At the r2SCAN+rVV10 level, the band of the bend of SiH bonded to three Si (2 modes per cell) beside the reacting site before the step H2O(g) → OH* + H* (at the two atoms of one dimer (bare Si and bare Ge)) on Si(001)-(2×1):H surface (termination intact outside the sites involved) (2.4 nm² cell) shows a lowest harmonic frequency in the band of 615 cm⁻¹ and a harmonic wavenumber of the highest mode in the band of 623 cm⁻¹.

According to r2SCAN+rVV10, the band of the symmetric stretch of H bonded to Mo and Si (mixed with the antisymmetric stretch of H bonded to Mo and Si; 4 modes per cell) at the reacting site after the step Si2H6 → SiH3* + SiH3* on bare Mo(110) (1.1 nm² cell) (remark: such values missed their lab check in r2SCAN+rVV10; the product may have lower forms) has a lowest harmonic frequency in the band of 1509 cm⁻¹ and a harmonic wavenumber of the highest mode in the band of 1515 cm⁻¹.

According to r2SCAN+rVV10, the band of the antisymmetric deformation of CH3 bonded to Ga (2 modes per cell) at the reacting site after the step O-GaMe2* + H2O → O-GaMe(OH)* + CH4 (earlier: GaMe3 binds at O-H and loses Me as CH4) on amorphous InGaZnO4 with 6.9 OH/nm² (1.2 nm² cell) (remark: such values missed their lab check in r2SCAN+rVV10; one small patch, and a learned potential made the glass; the product may have lower forms) has a lowest harmonic frequency in the band of 1448 cm⁻¹ and a harmonic wavenumber of the highest mode in the band of 1453 cm⁻¹.

At the r2SCAN+rVV10 level, the band of the scissor of NH2 bonded to Hf and Si (mixed with the scissor of NH2 bonded to Hf; 3 modes per cell) at the reacting site after the step N-HfCl2(NH2)* + NH3 → N-HfCl(NH2)2* + HCl (earlier: HfCl4 binds at N-H and loses Cl as HCl, then NH3 replaces the grafted group's Cl with NH2, releasing HCl) on β-Si3N4(0001) with 6.0 NH2 and 6.0 NH per nm² (1.5 nm² cell) (remark: such values missed their lab check in r2SCAN+rVV10; the product may have lower forms) shows a lowest harmonic frequency in the band of 1563 cm⁻¹, a harmonic wavenumber of the highest mode in the band of 1594 cm⁻¹, a harmonic wavenumber ν̃ probed by a surface-normal electric field of 1568 cm⁻¹ and a ν̃_harm for in-plane polarised light of 1575 cm⁻¹.

According to r2SCAN+rVV10, the band of the antisymmetric Si-C stretch of CH3 bonded to Si (mixed with the rock of CH3 bonded to Si; 2 modes per cell) at the reacting site after the step O-H* + SiMe3(NMe2) → O-SiMe3* + HNMe2 on amorphous HfO2 with 6.7 OH per nm² (1.2 nm² cell) (remark: such values missed their lab check in r2SCAN+rVV10; one small patch, and a learned potential made the glass; the product may have lower forms) has a lowest harmonic frequency in the band of 674 cm⁻¹ and a harmonic wavenumber of the highest mode in the band of 683 cm⁻¹.

At the r2SCAN+rVV10 level, the band of the bend of OH bonded to Si (mixed with the Si-O stretch of OH bonded to Si; motion of the slab's own bonds; 2 modes per cell) at the reacting site before the step O-HfI3* + H → O-HfI2* + HI (earlier: HfI4 binds at O-H and loses I as HI) on α-cristobalite SiO2(101) with 4.9 single silanols per nm² (1.6 nm² cell) (remark: such values missed their lab check in r2SCAN+rVV10; less sure, as it couples to atoms that were held) shows a lowest harmonic frequency in the band of 866 cm⁻¹, a harmonic wavenumber of the highest mode in the band of 881 cm⁻¹, a harmonic wavenumber ν̃ probed by a surface-normal electric field of 878 cm⁻¹ and a ν̃_harm for in-plane polarised light of 869 cm⁻¹.

According to r2SCAN+rVV10, the band of the bend of OH bonded to two Al (mixed with the rock of CH3 bonded to Si; the lower in wavenumber of 2 such; 3 modes per cell) at the reacting site before the step O-SiMe3* + ZnEt2 → O-ZnEt* + SiMe3Et (earlier: SiMe3(NMe2) binds at O-H and loses NMe2 as HNMe2) on hydroxyl-covered (0001) face of alpha-Al2O3 with 15.3 bridged OH groups/nm² (1.4 nm² cell) (remark: such values missed their lab check in r2SCAN+rVV10) has a lowest harmonic frequency in the band of 822 cm⁻¹, a harmonic wavenumber of the highest mode in the band of 857 cm⁻¹, a harmonic wavenumber ν̃ probed by a surface-normal electric field of 856 cm⁻¹ and a ν̃_harm for in-plane polarised light of 828 cm⁻¹.

According to r2SCAN+rVV10, the band of the bend of CH bonded to two C, Ir and Ru (the 3rd highest in wavenumber of 3 such; 2 modes per cell) at the reacting site after the step Ru(EtCp)2 → C14H17Ru* + H* (Ru(EtCp)2 dissociates at a C-H bond of an ethyl's CH3) on bare Ir(111) (1.0 nm² cell) (remark: such values missed their lab check in r2SCAN+rVV10; the product may have lower forms) has a lowest harmonic frequency in the band of 487 cm⁻¹ and a harmonic wavenumber of the highest mode in the band of 506 cm⁻¹.